Computed values

AlAs0.9375P0.0625/GaP0.875Sb0.125 on GaAs(001) was studied in HSE06 with spin–orbit coupling, where its conduction-band edge of GaP0.875Sb0.125 above that of AlAs0.9375P0.0625 equals 0.056 eV, its valence-band edge of AlAs0.9375P0.0625 above that of GaP0.875Sb0.125 equals -0.540 eV, its computed energy gap of AlAs0.9375P0.0625 equals 1.987 eV and its computed energy gap of GaP0.875Sb0.125 equals 1.502 eV.
Within r2SCAN+rVV10 with HSE06 band edges, Fm-3m KH(100) grown on R-3m NaLuS2(10-14) is found to have a valence-band edge of KH above that of NaLuS2 of -1.36 eV and a conduction-band edge of KH above that of NaLuS2 of -0.10 eV.
the interface of GaPSb (Sb content 75%) with InAlAs (In content 43.75%) on a (110) InP substrate was studied in HSE06 with spin–orbit coupling, where its conduction-band edge of In0.4375Al0.5625As above that of GaP0.25Sb0.75 equals -0.216 eV, its valence-band edge of GaP0.25Sb0.75 above that of In0.4375Al0.5625As equals 0.852 eV, its computed energy gap of GaP0.25Sb0.75 equals 0.861 eV and its computed energy gap of In0.4375Al0.5625As equals 1.497 eV.
Pnnm FeAs2(010) with a Pnna GeAsSe(001) overlayer was studied in r2SCAN+rVV10, where its work of separation (WoS) equals 0.28 J m-2, its smallest cross-interface atomic separation equals 3.33 Å and its interface dipole (ID) equals -0.11 eV.
the H-terminated diamond(111)–YPd3 interface was studied in r2SCAN with HSE06 band edges (remark: this method failed its lab check), where its n-type barrier height equals 3.94 eV and its p-type barrier height equals 1.36 eV.
Within r2SCAN+rVV10, the Tl(0001)–HfO2(111) (baddeleyite structure) interface (remark: this method failed a lab check: a work of adhesion's change between two substrates) is found to have an interfacial cleavage energy of 0.47 J m-2, a work of adhesion (capped at twice the metal surface energy) of 0.47 J m-2 and an equilibrium wetting angle θeq of 90 °.
Within r2SCAN+rVV10, P4/nmm BiOF(001) on Pnma Ca2Si(001) is found to have a work of separation (WoS) of 1.35 J m-2, a smallest cross-interface atomic separation of 2.16 Å and an interface dipole (ID) of 0.80 eV.
Within r2SCAN with HSE06 band edges, the ZnO(0001)–CrP2 interface (remark: this method failed its lab check) is found to have an n-type barrier height of 0.07 eV and a p-type barrier height of 2.43 eV.
Within r2SCAN with HSE06 band edges, the Si(001)–Zr2Si interface (remark: this method failed its lab check) is found to have an n-type barrier height of 0.38 eV and a p-type barrier height of 0.74 eV.
Within r2SCAN meta-GGA, the InAs(110)–Ru2Si interface is found to have an interfacial energy of 1.12 J m-2.
R-3m KLaS2(10-14) with a Fm-3m Pb(110) overlayer was studied in r2SCAN+rVV10, where its smallest cross-interface atomic separation equals 2.90 Å and its interface dipole (ID) equals 0.85 eV.
Within r2SCAN+rVV10 with HSE06 band edges, P-62m CaAgAs(0001) grown on R-3m BaNiF6(11-20) is found to have a valence-band edge of CaAgAs above that of BaNiF6 of 3.83 eV.
Ge substituting for Ga at the Pd(001)/GaN(0001) interface (0.71×10¹⁴ cm⁻²) was studied in r2SCAN meta-GGA (remark: the reference site may not be converged; an idealized interface; this method failed its lab check on Si and Ge), where its segregation energy E_seg from the GaN interior equals -1.29 eV.
Within r2SCAN+rVV10, I4/mmm Sr4P2O(101) with a P6/mmm YCu5(10-10) overlayer (remark: this method failed a lab check: work of separation) is found to have a work of separation (WoS) of 1.40 J m-2.
the Pm-3m FeCo(110)/Pnma Sb2S3(100) interface was studied in r2SCAN+rVV10 with HSE06 band edges (remark: this method failed a lab check: a barrier's change between two metals on one substrate), where its n-type barrier height equals 0.80 eV and its p-type barrier height equals 0.98 eV.
the AlGaN2(0001)–ErZn12 interface was studied in r2SCAN meta-GGA, where its interfacial energy equals 1.44 J m-2.